Simulation summary

Compound, Symmetry, System, Theory, Remark, Largest atomic spin magnetic moment [μB]
(100)-oriented Cs2CuMnCl6 surface, "I4/mmm, #139", thickness t = 7.2 Å, HISS, -, 4.118
AgCoF4, "Cmmm, #65", -, HSE06, not the ground state, 3.241
(100)-oriented orthorhombic perovskite NaFeF3 surface, -, thickness t = 11.3 Å, HISS, -, 3.603
orthorhombic EuF3, -, -, optPBE-vdW, -, 5.915